Within HSE06 band edges on the r²SCAN+rVV10 line-up, an MFM capacitor at V = 0 (film: Pca21 Hf0.5Zr0.5O2 (001), both electrodes: VN (111) with N termination) (single-domain ordered-alloy slab with 8 cation planes, rock-salt-structured VN strained to match it, abrupt contacts, P = 0 for cubic fluorite) (remark: this method missed its lab check; an electrode reconstructed; sensitive to spin) is found to have an EC − EF at the interface that the polarisation points away from of 2.37 eV, an n-type Schottky barrier with polarisation pointing towards the interface of 3.41 eV, a p-type SBH (polarization away from the interface) of 3.47 eV and a depth of the valence-band maximum below the electrode Fermi level (P toward the interface) of 2.42 eV.

Within r2SCAN, an In atom (bonded to 5 O; to 6 O without the defect; 2.55 Å from the defect) at interstitial H (charge -1; as a hydroxyl; nearest metals In at 2.6 Å, In at 2.6 Å, In at 2.8 Å, In at 2.9 Å and In at 3.0 Å) in a-InGaZnO (In:Ga:Zn = 10:1:1) (remark: such values missed their lab check, which had only other elements; a learned potential made the glass; it may ionize in a larger cell; metals trap two of the electrons, and in HSE06 such forms are almost never as stable as charge +1; includes a lasting rearrangement of the glass) is found to have a ¹¹⁵In quadrupolar coupling constant C_Q of -140 MHz and a quadrupolar asymmetry of 0.53.

Within r2SCAN, a Ga atom (bonded to 3 O and 1 H; to 4 O without the defect; 1.74 Å from the defect) at an O vacancy holding two H (charge +2; as one H on metal and a hydroxyl; the missing O was bonded to 2 Ga and 2 Zn; nearest metals Ga at 1.8 Å, Ga at 1.9 Å, Zn at 2.6 Å, Zn at 3.4 Å and Zn at 3.6 Å) in low-density a-InGaZnO4 model with ρ = 5.24 g·cm⁻³ (remark: not checked against measurements; a learned potential made the glass; includes a lasting rearrangement of the glass; without the cell's charged background, about 0.2 eV higher per unit of positive charge; with the core hole its sign may differ) is found to have an initial-state Ga 1s binding energy relative to the average for gallium in the defect-free film of 0.57 eV and a defect-induced initial-state shift in the Ga 1s binding energy of the same atom of 0.43 eV.

Pu2C3-type La2C3 (crystal structure from r2SCAN) was studied in PBEsol, where its resistivity–mean free path product, constant-λ approximation equals 43.3 ×10⁻¹⁶ Ω m².

CH3C adsorbed on Hf/N-terminated HfN(100) was studied in optB88-vdW//rev-vdW-DF2 (remark: the same calculation in rev-vdW-DF2 missed its lab check; the program warned about an electronic state), where its ΔE_form (ref. CH4(g) and H2(g)) equals 2.72 eV.

Within HSE06, Sn_Ga-H complex near the a-Al2O3/a-InGa3Zn2O8 interface (2.2 Å deep in a-InGa3Zn2O8, measured from interface 1) (remark: one site in one model) is found to have a total spin moment in charge state +2 of 0.00 μ_B.

Within PBEsol (partly with r²SCAN force constants) + T-matrix and Boltzmann transport, the point defect S_{As} in GaAs (1×10²⁰ cm⁻³ of defects in the +1 charge state, neglecting phonon-carrier scattering) (remark: the same calculation in r2SCAN missed its lab check on dopants that give free carriers) is found to have an average inverse relaxation time for phonon-defect scattering at 0.5 THz (mass term only) of 0.0050 ns⁻¹, an average inverse relaxation time for phonon-defect scattering at 1 THz (mass term only) of 0.090 ns⁻¹, an average inverse relaxation time for phonon-defect scattering at 1.5 THz (mass term only) of 0.65 ns⁻¹, an average inverse relaxation time for phonon-defect scattering at 2 THz (mass term only) of 3.7 ns⁻¹, an average inverse relaxation time for phonon-defect scattering at 3 THz (mass term only) of 12 ns⁻¹ and an average inverse relaxation time for phonon-defect scattering at 4 THz (mass term only) of 3.4 ns⁻¹.

Within optB88-vdW//rev-vdW-DF2, the elementary step RuH(PF2)2(PF3)* + * → RuH(PF2)(PF3)* + PF2* on Ru(0001) (remark: the same calculation in rev-vdW-DF2 missed its lab check; an earlier saddle may be higher) is found to have an Ea from the adsorbed reactant of 0.50 eV.

The band of the Ge-H stretch of GeH bonded to three Si (one mode per cell) at the reacting site after the step AsH3(g) → AsH2* + H* (at the two atoms of one dimer (bare Si and bare Ge)) on clean Si(001)-2×1 (2.4 nm² cell) was studied in rev-vdW-DF2 (remark: not checked against measurements; the product may have lower forms), where its integrated IR absorption intensity per cell, polarised along the surface normal equals 18 km/mol.

Within optB86b-vdW, a 5-layer stack of BN in Ab Ba Cb Ba Ab stacking (stacking listed bottom to top, anions in uppercase) (remark: not checked against measurements) is found to have an a (fixed at the monolayer value) of 2.510 angstrom, an interlayer E_bind (per interface) of 25.44 meV/Å^2, a potential step (top vacuum minus bottom vacuum) of 0.0 mV and an out-of-plane 2D polarisation (positive upwards) of 0.000 pC/m.

An In atom (bonded to 6 O; 2.79 Å from the defect) at interstitial H (charge +1; as a hydroxyl; nearest metals Zn at 2.4 Å, Zn at 2.6 Å, Zn at 2.6 Å, In at 2.7 Å and Zn at 2.8 Å) in amorphous In-Zn oxide (In:Zn = 1:2) was studied in r2SCAN (remark: not checked against measurements; a learned potential made the glass; without the cell's charged background, about 0.2 eV higher per unit of positive charge; with the core hole its sign may differ), where its initial-state In 1s binding energy relative to the average for indium in the defect-free film equals 0.31 eV and its defect-induced initial-state shift in the In 1s binding energy of the same atom equals 0.15 eV.

Within r²SCAN on HSE06 geometries, Si_{Hf}–N_{O} in baddeleyite-type HfO2 (charge +2, spin 1/2, on the O site with 3 Hf at a mean 2.08 Å, about C1 symmetry, nucleus: O with 1 N at 1.36 Å and 2 Hf at 2.07 to 2.18 Å, 1.36 Å from the atom with the most spin) is found to have an electric quadrupole interaction constant eQV_zz/h of O-17 of -11.0 MHz and an atomic spin population (Voronoi partitioning) of 0.169 electrons.

Ta vacancy (V_Ta) in amorphous Ta40W35Si25 (averaged over the different sites) was studied in r2SCAN (remark: not checked against measurements; a learned potential made the glass; only 2 sites gave a value; sites were chosen for an easy hop of the host's atom), where its ΔEf relative to bulk tantalum equals 2.87 eV.

Pt(MeCp)Me3 adsorbed on AlN(0001), with NH2 on three in four of the top Al atoms and NH3 on the rest (molecularly adsorbed at 1.00 per nm²) was studied in r²SCAN+rVV10 (remark: the slab has an unscreened polarization field), where its E_def(surface) equals 0.01 eV, its adsorbate contribution to the deformation energy equals 0.02 eV, its interaction energy of the deformed adsorbate and surface equals -0.63 eV and its non-local van der Waals contribution to the adsorption energy equals -0.44 eV.

Within HSE06-D3(BJ)//r²SCAN+rVV10 with a ωB97M-V cluster correction, the etch step (*O)2SiF2 + H2O(g) + H2O(g) → (*O)SiF2(OH) + *OH + H2O(g) (H2O breaking the Si-O back bond, with a second H2O as the proton's relay; once the site has reacted with 1 HF) on α-cristobalite SiO2(101) slab terminated by 4.9 single Si–OH groups per nm² of surface (simulation cell of 1.63 nm²) (remark: not checked against measurements) is found to have a pre-reaction coadsorption energy of the two molecules (negative values indicate binding) of -1.36 eV, a reaction energy ΔEr (free reactants → free products) of -0.19 eV, a reaction energy from separated reactants to adsorbed products of -0.75 eV and an E_des of the gaseous product of 0.56 eV.

A Zn atom (with a share of the trapped electrons; neighbours O at 1.94 and 2.07 Å; H at 1.77 Å; nearest metal In at 2.56 Å; 1.47 Å from the defect) at an O vacancy holding one H (charge -1; as H on metal; the missing O was bonded to 2 In and 2 Zn; nearest metals Zn at 1.5 Å, Zn at 2.1 Å, In at 2.5 Å, In at 2.5 Å and In at 2.9 Å) in a-InGaZnO (In:Ga:Zn = 2:1:1) was studied in r2SCAN (remark: such values missed their lab check; a learned potential made the glass; it may ionize in a larger cell; metals trap two of the electrons, and in HSE06 such forms are almost never as stable as charge +1; includes a lasting rearrangement of the glass), where its ⁶⁷Zn quadrupolar coupling constant C_Q equals -21.0 MHz and its quadrupolar asymmetry equals 0.31.

A C atom (in C5O5W; bonded to O and W, and to Rh of the surface; one of 2 alike) of the adsorbed product of the step W(CO)5* → W(CO)4* + CO* (earlier: W(CO)6 dissociates at its bond to CO) on adsorbate-free Rh (111) facet (at a coverage of 1.01/nm²) was studied in r²SCAN ΔSCF on r²SCAN+rVV10 geometries (remark: its lab check passed, but had no case like this; the product may have lower forms), where its Fermi-referenced C 1s XPS binding energy calibrated to a single measured peak equals 285.37 eV.

the gas-phase reaction In(guan) → In + guan (guan: N,N'-diisopropyl-2-dimethylamidoguanidinato) was studied in a collision-limit estimate on ωB97M-V//PBE0-D3(BJ) (remark: not checked against measurements; unsure, as CCSD(T) disagrees; spin-orbit coupling is treated only roughly), where its upper limit of log10 k∞ (k∞ in s⁻¹) at 200 °C equals -17.9, its upper limit of log10 k∞ (k∞ in s⁻¹) at 300 °C equals -11.8 and its upper limit of log10 k∞ (k∞ in s⁻¹) at 400 °C equals -7.6.

Within r²SCAN+rVV10, a free-standing (011) film of 8 cation layers cut from polar orthorhombic (Pca21) Hf0.5Zr0.5O2 (polar axis c, Hf and Zr in alternate planes, 1×2 cell, with 3 × (OH⁻ added on the positive face and H⁺ added on the negative face) per 75 Å² cell) (remark: not checked against measurements; it may have no barrier to the lower form; only metastable) is found to have an ECN of cation layer 7 from the P+ surface of 6.6 and an ECN of cation layer 8 from the P+ surface of 5.1.

VSi2 (P6_222) was studied in r2SCAN, where its length of lattice vector a equals 4.532 angstrom and its lattice parameter c equals 6.327 angstrom. When it is measured, a = 4.571, c = 6.372 Å.

An O atom (neighbours Ga at 1.94 Å (which has 5 O), Zn at 1.99 Å (4 O), Zn at 2.11 Å (5 O), In at 2.13 Å (4 O); 3.24 Å from the defect) at an O vacancy (charge +1; the missing O was bonded to 3 In; nearest metals In at 1.9 Å, In at 2.1 Å, In at 2.7 Å, Zn at 3.2 Å and In at 3.6 Å) in a-InGaZnO (In:Ga:Zn = 3:1:1) was studied in LAK on r²SCAN geometries (remark: a learned potential made the glass; this form is never the stable one in HSE06), where its spin-up minus spin-down s-electron count in the atomic PAW sphere equals 0.003 electrons and its p-orbital spin population in the atom's PAW sphere equals 0.071 electrons.

Si DB with N_2O backbonding near the Si4O5N2/Si(001) interface (4.1 Å into the amorphous Si4O5N2 from interface 1, total charge 0, reaction: Si-H + H2O → Si-OH + H2) was studied in HISS (remark: one path at one site in one model; an end point may not be fully relaxed; not checked against measurements), where its initial-state energy relative to the isolated neutral passivated site and gas-phase H2O equals -0.11 eV, its TS energy vs. isolated neutral passivated site + H2O(g) equals -0.04 eV and its energy of the final state with respect to the neutral passivated site alone and a free H2O molecule equals -2.04 eV.

Within r²SCAN+rVV10, the reaction Ge-O + H2O → Ge-OH + H-O of one molecule with one Ge-O bond in amorphous phase of GeO2 (at one 1.77 Å bond selected for low transition-state and product energies, attacked Ge coordinated by 4 O, leaving O by 2 Ge, Ge–O–Ge angle 114°) (remark: barely checked against measurements; a learned potential made the glass; probably about 0.2 eV too low, to judge by coupled cluster on molecules) is found to have a reaction barrier measured from the free molecule and the empty glass of -0.13 eV and a reaction barrier measured from the molecule's most stable state beside the bond of 0.54 eV.

Within transition-state theory on r²SCAN+rVV10, the reaction Si-CH3 + H2O → Si-OH + CH4 of one molecule with one Si-CH3 bond in hydrogenated amorphous silicon carbonitride (a-SiCN:H, 39 at.% H, Si36N22C28H54 cell) (single typical site: bond length 1.86 Å, Si under attack with 2 N and 2 C neighbors, departing C with 3 H and 1 Si neighbors and angles to the bond of 110°, 110° and 113°) (remark: not checked against measurements; the glass is a bond-switching model; may be several orders of magnitude too high; no tunnelling or back reaction) is found to have a log10 of the rate constant in s⁻¹ from the pre-reaction complex at 25 °C of -24.9 and a common logarithm of the rate per bond in s⁻¹ at sorption equilibrium with 1 bar of gas at 25 °C of -25.0.

gaseous LiH⁻ (doublet, anion of: lithium hydride) was studied in ωB97X-D3(BJ) (remark: more diffuse functions might bind the anion more), where its Hirshfeld partial charge on lithium equals -0.54 e, its Hirshfeld partial charge on hydrogen equals -0.46 e, its Hirshfeld ρs(Li) equals 0.97 and its Hirshfeld ρs(H) equals 0.02.

PF_ads → F_ads + P_ads on NiSi(111), Ni/Si-terminated was studied in RPBE//rev-vdW-DF2 (remark: not checked against measurements), where its surface reaction energy ΔE, each adsorbate in its own cell equals -1.68 eV.

Within r²SCAN + Landauer transport, the Σ5 (430)/(100)[001] asymmetric tilt grain boundary in fcc Cu (remark: this method missed its lab check) is found to have an AR of 0.213 fΩ m², a R̄ (incident from (430) grain) of 21.7 %, a R̄ (incident from (100) grain) of 17.3 % and a Landauer conductance per unit area of 0.9148 ×10¹⁵ S/m².

Within LAK with a full core hole on r²SCAN geometries, an O atom (neighbours Zn at 1.97 Å (which has 4 O), Zn at 2.00 Å (4 O), Zn at 2.02 Å (5 O), In at 2.11 Å (6 O)) in amorphous In-Zn oxide (In:Zn = 1:3) (defect-free, quenched sample 1, 1 eV broadening, energy scale calibrated to ZnO's measured peak) (remark: such values missed their lab check; a learned potential made the glass) is found to have an O K-edge onset energy (σ = 0.25 Mb) of 531.92 eV, an O K-edge XAS centroid (528–548 eV) of 538.57 eV, a 1st peak energy in O K-XANES (of 3 peaks) of 534.2 eV, an O K-edge XAS peak position (peak 2 of 3) of 538.1 eV and an O K-edge absorption peak energy (3rd of 3 peaks) of 544.2 eV.

Within r2SCAN, a Ga atom (with a share of the trapped electrons; neighbours O at 1.99, 2.02, 2.13 and 2.26 Å; nearest metal Ga at 2.45 Å; 1.45 Å from the defect) at an O vacancy (charge 0; the missing O was bonded to 3 Ga; nearest metals Ga at 1.4 Å, Ga at 1.5 Å, Ga at 2.3 Å, Ga at 3.2 Å and Ga at 3.6 Å) in Ga2O3 (amorphous) (remark: not checked against measurements; a learned potential made the glass; with the core hole its sign may differ) is found to have an initial-state Ga 1s binding energy relative to the average for gallium in the defect-free film of -0.14 eV and a defect-induced initial-state shift in the Ga 1s binding energy of the same atom of -0.14 eV.

Within PBEsol ΔSCF on r²SCAN+rVV10 geometries, a surface Co atom (bonded to 9 Co, and to C of the adsorbate; level with the adsorbate-free surface's top heavy atom; one of 3 alike) beside the adsorbed product of the step SiMe3* → SiMe2* + Me* (earlier: SiMe3(NMe2) dissociates at its bond to NMe2) on bare Co(0001) (coverage 1.19 per nm²) (remark: its lab check passed, but had no case like this; the product may have lower forms; about the mean of a spin-split line) is found to have a Co 2p3/2 binding energy shift relative to the substrate peak of -0.15 eV.

Within LAK on r²SCAN+rVV10 geometries, 2H-WSe2 (P63/mmc) doped on the W site to Ta/(Ta + W) = 12.5% (2.0×10²¹ cm⁻³) (layered bulk, neutral dopants in a periodic supercell, undoped r2SCAN+rVV10 lattice parameters, without SOC) (remark: not checked against measurements) is found to have a valence band maximum minus Fermi energy for the pristine crystal with an equal number of holes in the rigid-band picture of 0.466 eV and a Fermi-level DOS of the undoped crystal in the rigid-band approximation (RBA) at the same hole density p of 1.1e+22 per eV per cm³.

Within r²SCAN-D4//ωB97X-D3(BJ), the gas-phase dissociative ionization e⁻ + EtOH → CH3CHOH + H⁺ + 2 e⁻ (parent molecule: ethanol) is found to have a thermodynamic threshold energy at 0 K of 17.36 eV.